## tetragonal Al₂Pd₃ in I4/mmm, #139
isotropic Eliashberg theory in PBEsol results
isotropic Migdal–Eliashberg critical temperature: 0.0 K

## tetragonal LuSbTe in P4/nmm, #129
phonons alone in PBEsol, at 300 K results
300 K mean free path of conduction electrons: 15.6 nm

## tetragonal Zr₂ThGeO₈ in I4̄2m, #121
HSE06 results
calculated min. direct gap: 5.88 eV

## TiSCl in Pmmn
vdW-DF3-opt2 results
average volume per atom: 19 Å^3/atom

## hexagonal Hf₂SbTe in P6̄m2, #187
anisotropic Eliashberg theory in PBEsol results
anisotropic Eliashberg Tc: 1.0 K

## RhPS in Pca21
HSE06 results
average volume per atom: 15 Å^3/atom

## Sc3Be8P8 in P-3m1
r2SCAN results
average volume per atom: 15 Å^3/atom

## rhombohedral Al₇Cu₄Ru in R3̄m, #166, compare: mixture
RPBE against the same mixture results
RPBE formation energy with respect to the mixture of competing phases: 42 meV atom⁻¹

## trigonal UTm₂O₆ in P321, #150, temperature: 300
Boltzmann equation in PET-OMat, on a structure that the potential relaxed and DFT didn't results
off-diagonal share of the lattice thermal conductivity at 300 K in an MLIP-based BTE calculation: 10 %
fractional four-phonon scattering rate Γ4/Γ_tot of heat-carrying phonons at 300 K from the Boltzmann transport equation (BTE) using an ML interatomic potential: 3 %
Λ at κ_cum/κL = 0.5 (MLP-based phonon BTE, 300 K): 49.0 nm

## Cu4MgS3 in P-43m
HSE06 results
formation energy: -0.2 eV per atom

## hexagonal SrBaGe₆ in P6̄m2, #187
r2SCAN results
calculated density: 5.51 g/cm3
decomposition energy (negative if stable): 115 meV atom⁻¹
cohesive energy per atom: 3.72 eV per atom
electronic DOS g(EF): 0.34 per eV per atom

## orthorhombic Os₂PrB₂ in Fddd, #70
PBEsol, Reuss's bound at 300 K results
BR (300 K, PBEsol): 200 GPa